Task: estimate the MACE-MPA-0 (machine-learned potential) result for CoIn₅Lu in P4/mmm, no. 123.
Answer: elastic constant C44 30.03 GPa, Poisson's ratio (Hill average) 0.301, longitudinal speed of sound in a polycrystal 3.629 km/s, transverse speed of sound in a polycrystal 1.936 km/s and elastic Debye temperature 228.7 K

Q: What does PET-MAD-S 1.6 (machine-learned potential) give for Be₂Bi₂KLi in P3̄m1, no. 164?
A: The elastic constant C44 is 15.56 GPa, the Poisson's ratio (Hill average) is 0.234, the longitudinal speed of sound in a polycrystal is 3.226 km/s, the transverse speed of sound in a polycrystal is 1.901 km/s and the elastic Debye temperature is 219.1 K.

Task: estimate the HISS result for As₂BeK₂Rb₂ in R3̄m, no. 166.
Answer: elastic constant C44 2.44 GPa, highest zone-centre vibration of the computed cell 801.8 cm⁻¹, Poisson's ratio (Hill average) 0.340, longitudinal speed of sound in a polycrystal 3.030 km/s, transverse speed of sound in a polycrystal 1.494 km/s and elastic Debye temperature 150.2 K

Q: What does DFT (PBEsol) give for ordered InAs₀.₄P₀.₆ in R3m, no. 160?
A: The elastic constant C44 is 25.91 GPa, the Poisson's ratio (Hill average) is 0.294, the Vickers hardness (empirical estimate) is 4.446 GPa, the longitudinal speed of sound in a polycrystal is 4.439 km/s, the transverse speed of sound in a polycrystal is 2.398 km/s and the elastic Debye temperature is 267.3 K.

Q: What does SevenNet-l3i5 (machine-learned potential) give for Al₂LaPt₂Sc in P3̄m1, no. 164?
A: The elastic constant C44 is 15.78 GPa and the Poisson's ratio (Hill average) is 0.408.

Task: estimate the MACE-MPA-0 (machine-learned potential) result for Sc2NiPd in P4/mmm.
Answer: elastic constant C44 40.23 GPa, Poisson's ratio (Hill average) 0.330, longitudinal speed of sound in a polycrystal 5.033 km/s, transverse speed of sound in a polycrystal 2.538 km/s and elastic Debye temperature 329.5 K

Task: estimate the MACE-MPA-0 (machine-learned potential) result for ordered Cd₀.₇₅Zn₀.₂₅Te in R3m, no. 160.
Answer: elastic constant C44 10.99 GPa, Poisson's ratio (Hill average) 0.338, longitudinal speed of sound in a polycrystal 3.134 km/s, transverse speed of sound in a polycrystal 1.552 km/s and elastic Debye temperature 158.5 K

Q: What does PET-MAD-S 1.6 (machine-learned potential) give for ordered Cs₀.₅Li₀.₅I in P4/nmm, no. 129?
A: The elastic constant C44 is 3.36 GPa and the Poisson's ratio (Hill average) is 0.291.